Relaxed structures from a DFT study of these cases:
- Pd in place of one Al atom in the top plane of the Al/Rh-terminated RhAl(110) surface
- Pd in place of one Al atom 2.2 Å below the Al/Rh-terminated RhAl(110) surface
- Pd in place of one Al atom 4.3 Å below the Al/Rh-terminated RhAl(110) surface

They can include metastable forms, forms that only their symmetry keeps from distorting, and reference structures, such as a clean host or a free molecule. Many lattices were held, and may come from another functional. Learned potentials proposed many of the starting structures, and made any amorphous part.

A slab (35 Al, 1 Pd and 36 Rh atoms), relaxed in rev-vdW-DF2 with the first 24 atoms held:
72
Lattice="8.9631 0 0 -2.9877 8.4505 0 0 0 24.1" pbc="T T F"
Rh 4.482 0 5.5
Al 1.992 0.704 5.5
Rh -0.498 1.408 5.5
Al 5.975 2.113 5.5
Rh 3.486 2.817 5.5
Al 0.996 3.521 5.5
Rh -1.494 4.225 5.5
Al 4.979 4.929 5.5
Rh 2.49 5.634 5.5
Al 0 6.338 5.5
Rh -2.49 7.042 5.5
Al 3.984 7.746 5.5
Al 0 0 7.613
Rh 6.473 0.704 7.613
Al 3.984 1.408 7.613
Rh 1.494 2.113 7.613
Al -0.996 2.817 7.613
Rh 5.477 3.521 7.613
Al 2.988 4.225 7.613
Rh 0.498 4.929 7.613
Al -1.992 5.634 7.613
Rh 4.482 6.338 7.613
Al 1.992 7.042 7.613
Rh -0.498 7.746 7.613
Rh 4.481 -0.001 9.719
Al 1.992 0.704 9.712
Rh -0.498 1.408 9.712
Al 5.975 2.112 9.712
Rh 3.486 2.817 9.719
Al 0.998 3.522 9.714
Rh -1.494 4.225 9.713
Al 4.978 4.929 9.714
Rh 2.49 5.634 9.725
Al 0.002 6.338 9.714
Rh -2.49 7.042 9.713
Al 3.981 7.745 9.714
Rh 6.475 0.706 11.81
Al 3.984 1.408 11.84
Rh 1.492 2.111 11.81
Al -0.994 2.818 11.834
Rh 5.485 3.523 11.813
Rh 0.499 4.931 11.815
Al -1.992 5.634 11.832
Rh 4.48 6.336 11.815
Rh -0.506 7.744 11.813
Al 5.973 8.449 11.834
Al 2.99 4.221 11.86
Al 1.99 7.046 11.86
Rh 4.477 0.011 13.903
Rh -0.497 1.408 13.873
Rh 3.491 2.806 13.903
Rh -1.473 4.238 13.889
Rh 2.49 5.634 13.917
Rh 6.454 7.029 13.889
Al 2.001 0.705 13.971
Al 5.967 2.111 13.971
Al 1.004 3.522 13.966
Al 4.976 4.925 13.967
Al 0.004 6.342 13.967
Al 3.977 7.745 13.966
Rh 6.57 0.737 15.949
Rh 1.399 2.08 15.949
Rh 5.58 3.563 15.951
Rh 0.544 4.952 15.973
Rh 4.437 6.315 15.973
Rh -0.599 7.704 15.951
Al -0.962 2.855 16.114
Al 3.03 4.094 16.136
Al -1.991 5.634 16.139
Al 1.951 7.173 16.136
Al 5.944 8.412 16.115
Pd 3.985 1.408 16.273

A slab (35 Al, 1 Pd and 36 Rh atoms), relaxed in rev-vdW-DF2 with the first 24 atoms held:
72
Lattice="8.9631 0 0 -2.9877 8.4505 0 0 0 24.1" pbc="T T F"
Rh 4.482 0 5.5
Al 1.992 0.704 5.5
Rh -0.498 1.408 5.5
Al 5.975 2.113 5.5
Rh 3.486 2.817 5.5
Al 0.996 3.521 5.5
Rh -1.494 4.225 5.5
Al 4.979 4.929 5.5
Rh 2.49 5.634 5.5
Al 0 6.338 5.5
Rh -2.49 7.042 5.5
Al 3.984 7.746 5.5
Al 0 0 7.613
Rh 6.473 0.704 7.613
Al 3.984 1.408 7.613
Rh 1.494 2.113 7.613
Al -0.996 2.817 7.613
Rh 5.477 3.521 7.613
Al 2.988 4.225 7.613
Rh 0.498 4.929 7.613
Al -1.992 5.634 7.613
Rh 4.482 6.338 7.613
Al 1.992 7.042 7.613
Rh -0.498 7.746 7.613
Rh 4.49 0 9.714
Al 1.991 0.707 9.709
Rh 8.463 1.407 9.715
Al 5.975 2.113 9.713
Rh 3.488 2.818 9.715
Al 0.997 3.519 9.709
Rh 7.461 4.225 9.714
Al 4.982 4.932 9.718
Rh 2.496 5.638 9.713
Al 0 6.338 9.716
Rh 6.467 7.037 9.713
Al 3.982 7.743 9.718
Al 8.959 0.004 11.838
Rh 6.475 0.703 11.815
Al 3.984 1.416 11.84
Rh 1.494 2.113 11.821
Al 7.967 2.809 11.84
Rh 5.476 3.522 11.815
Al 2.992 4.221 11.838
Rh 0.512 4.89 11.776
Rh 4.482 6.338 11.816
Rh -0.511 7.786 11.776
Al -1.957 5.648 11.885
Al 1.957 7.028 11.885
Rh 4.504 0.058 13.913
Rh -0.497 1.407 13.912
Rh 3.485 2.819 13.912
Rh 7.447 4.167 13.913
Rh 2.542 5.599 13.915
Rh 6.422 7.076 13.915
Al 2.003 0.678 13.972
Al 5.976 2.113 13.984
Al 0.986 3.547 13.973
Al 4.989 4.927 13.98
Pd 0 6.338 13.973
Al 3.974 7.749 13.98
Rh 6.476 0.705 15.989
Rh 1.494 2.113 15.981
Rh 5.475 3.521 15.989
Rh 0.525 4.847 16.044
Rh 4.482 6.338 15.989
Rh -0.524 7.829 16.044
Al -1.95 5.651 16.077
Al 1.95 7.025 16.077
Al 8.952 0.011 16.181
Al 3.987 1.427 16.178
Al 7.965 2.798 16.178
Al 3 4.214 16.181

A slab (35 Al, 1 Pd and 36 Rh atoms), relaxed in rev-vdW-DF2 with the first 24 atoms held:
72
Lattice="8.9631 0 0 -2.9877 8.4505 0 0 0 24.1" pbc="T T F"
Rh 4.482 0 5.5
Al 1.992 0.704 5.5
Rh -0.498 1.408 5.5
Al 5.975 2.113 5.5
Rh 3.486 2.817 5.5
Al 0.996 3.521 5.5
Rh -1.494 4.225 5.5
Al 4.979 4.929 5.5
Rh 2.49 5.634 5.5
Al 0 6.338 5.5
Rh -2.49 7.042 5.5
Al 3.984 7.746 5.5
Al 0 0 7.613
Rh 6.473 0.704 7.613
Al 3.984 1.408 7.613
Rh 1.494 2.113 7.613
Al -0.996 2.817 7.613
Rh 5.477 3.521 7.613
Al 2.988 4.225 7.613
Rh 0.498 4.929 7.613
Al -1.992 5.634 7.613
Rh 4.482 6.338 7.613
Al 1.992 7.042 7.613
Rh -0.498 7.746 7.613
Rh 4.482 0 9.731
Al 1.99 0.699 9.72
Rh 8.46 1.409 9.71
Al 5.979 2.111 9.719
Rh 3.497 2.781 9.669
Rh -1.494 4.225 9.703
Rh 2.478 5.669 9.669
Al -0.003 6.34 9.719
Rh -2.484 7.042 9.71
Al 3.985 7.751 9.72
Al 1.027 3.534 9.761
Al 4.949 4.917 9.761
Rh 6.465 0.701 11.833
Rh 1.447 2.053 11.834
Rh 5.55 3.501 11.836
Pd 2.988 4.225 11.849
Rh 0.426 4.949 11.836
Rh 4.528 6.397 11.834
Rh -0.49 7.75 11.833
Al 0 0 11.853
Al 3.966 1.459 11.851
Al -0.994 2.811 11.854
Al -1.993 5.64 11.854
Al 2.01 6.992 11.851
Rh 4.482 0 13.908
Rh 8.456 1.408 13.934
Rh -1.494 4.225 13.942
Rh -2.48 7.042 13.934
Al 1.989 0.699 13.986
Al 5.978 2.111 13.989
Rh 3.501 2.77 13.991
Al 1.03 3.535 13.952
Al 4.945 4.915 13.952
Rh 2.474 5.681 13.991
Al -0.003 6.339 13.989
Al 3.987 7.751 13.986
Rh 6.473 0.703 15.99
Rh 1.473 2.111 15.99
Rh 5.487 3.531 15.996
Rh 0.488 4.92 15.996
Rh 4.502 6.339 15.99
Rh -0.497 7.747 15.99
Al 0 0 16.162
Al 3.986 1.397 16.153
Al -0.997 2.819 16.157
Al 2.988 4.225 16.155
Al -1.991 5.632 16.157
Al 1.99 7.054 16.153
